Computed values

Mg2Hg4Se5S (Cm), (100) in-plane biaxial strain of -0.75%
functional: SevenNet-l3i5 (machine-learned potential)
total energy per atom referenced to zero strain: 0.586 meV atom⁻¹
half-trace of the in-plane stress tensor (compression negative): -0.434 GPa

Hg4ZnSe2Te3 (Imm2), under +1.5% shear between [001] and [010]
functional: r²SCAN
total energy per atom referenced to zero strain: 0.464 meV atom⁻¹
shear stress σs: 0.314 GPa

Cr7Ge (Pm-3), (001) in-plane biaxial strain of +0.5%
functional: PET-OMat-S (machine-learned potential)
total energy per atom referenced to zero strain: 0.709 meV atom⁻¹
half-trace of the in-plane stress tensor (compression negative): 1.970 GPa

ilmenite-type NaNbO3 (R-3), (0001) in-plane biaxial strain of -1%
functional: SevenNet-l3i5 (machine-learned potential)
total energy per atom referenced to zero strain: 2.146 meV atom⁻¹
half-trace of the in-plane stress tensor (compression negative): -2.568 GPa

MgCaO2 (R-3m), (0001) in-plane biaxial strain of -2.4%
functional: r2SCAN+D3(BJ)
total energy per atom referenced to zero strain: 13.08 meV atom⁻¹
half-trace of the in-plane stress tensor (compression negative): -8.005 GPa

Cu2Bi2O2SSe (P4mm), uniaxial strain ∥ [001]: +2.4%, transverse dimensions constant
functional: MACE-MPA-0+D3(BJ) (machine-learned potential)
total energy per atom referenced to zero strain: 3.036 meV atom⁻¹
axial stress under uniaxial loading (tensile positive): 2.382 GPa

HfSnO4 (Cmmm), (001) in-plane biaxial strain of -1.5%
functional: GGA-PBEsol
total energy per atom referenced to zero strain: 6.509 meV atom⁻¹
half-trace of the in-plane stress tensor (compression negative): -5.405 GPa

MgAlIn2 (I-4m2), (001) in-plane biaxial strain of -1.5%
functional: HSE
remark: doubtful
total energy per atom referenced to zero strain: 3.216 meV atom⁻¹